Computed values

LaPd4Al3 (C2/m, monoclinic) by mBEEF → density of states within about 0.4 eV of the Fermi level 0.448 states/eV per atom